Simulation summary

Compound	System	Theory	Remark	Result
gaseous ZnMe(CH2Ph)⁻	doublet, anion of: (benzyl)(methyl)zinc	ωB97X-D3(BJ)	the ion is at best metastable	shortest central atom–ligand distance d(Zn–C) 2.024 Å; max. central atom-ligand distance d(Zn-C) 2.080 Å; ∠C–Zn–C 126 degrees
gaseous Zn(allyl)2	-	PBE0-D3(BJ)	-	r<sub>min</sub>(Zn–C), centre to ligand 1.949 Å; longest zinc-carbon distance from centre to ligand 3.683 Å; intrinsic atomic orbital partial charge on the central zinc 1.18 e; atoms-in-molecules (AIM) charge of the central Zn atom 0.82 e
gaseous ZnEt(CF3)⁻	doublet, anion of: ethyl(trifluoromethyl)zinc	ωB97X-D3(BJ)	-	shortest central atom–ligand distance d(Zn–C) 2.040 Å; max. central atom-ligand distance d(Zn-C) 2.119 Å; ∠C–Zn–C 118 degrees
gaseous ZnMe(CH2tBu)⁺	doublet, cation of: methyl(neopentyl)zinc	ωB97X-D3(BJ)	-	shortest central atom–ligand distance d(Zn–C) 1.952 Å; max. central atom-ligand distance d(Zn-C) 2.137 Å; ∠C–Zn–C 175 degrees